{"compound": "orthorhombic MgRuAs", "space_group": "No. 62", "method": "r²SCAN", "Ru-4d N(EF) per eV per Ru atom": 0.84, "As-4s N(EF) per eV per As atom": 0.038, "As-4p N(EF) per eV per As atom": 0.28}
{"compound": "Sr2MnRh4As3", "space_group": "P-4m2", "method": "r²SCAN", "Sr-4d N(EF) per eV per Sr atom": 0.34, "Mn-3d N(EF) per eV per Mn atom": 0.19, "Rh-4d N(EF) per eV per Rh atom": 0.53, "As-4s N(EF) per eV per As atom": 0.022, "As-4p N(EF) per eV per As atom": 0.45}
{"compound": "tetragonal NiRhSn4", "space_group": "No. 140", "method": "r²SCAN", "Ni-3d N(EF) per eV per Ni atom": 0.56, "Rh-4d N(EF) per eV per Rh atom": 0.38, "Sn-5s N(EF) per eV per Sn atom": 0.066, "Sn-5p N(EF) per eV per Sn atom": 0.23}
{"compound": "orthorhombic Co5RuAl6", "space_group": "No. 65", "method": "r²SCAN", "Co-3d N(EF) per eV per Co atom": 0.32, "Ru-4d N(EF) per eV per Ru atom": 0.21, "Al-3p N(EF) per eV per Al atom": 0.082}
{"compound": "tetragonal Pd3PtCu12", "space_group": "No. 123", "method": "r²SCAN", "Pd-4d N(EF) per eV per Pd atom": 0.17, "Pt-5d N(EF) per eV per Pt atom": 0.26, "Cu-3d N(EF) per eV per Cu atom": 0.18}
{"compound": "hexagonal HfNi3", "space_group": "No. 194", "method": "r²SCAN", "Hf-5d N(EF) per eV per Hf atom": 0.11, "Ni-3d N(EF) per eV per Ni atom": 0.24}
{"compound": "CaRh2Zn4", "space_group": "P42/mnm", "method": "r²SCAN", "Ca-3d N(EF) per eV per Ca atom": 0.25, "Rh-4d N(EF) per eV per Rh atom": 0.42, "Zn-3d N(EF) per eV per Zn atom": 0.012}
{"compound": "trigonal BaMgAg2Zn2", "space_group": "No. 164", "method": "r²SCAN", "Ba-5d N(EF) per eV per Ba atom": 0.89, "Ag-4d N(EF) per eV per Ag atom": 0.032, "Zn-3d N(EF) per eV per Zn atom": 0.005}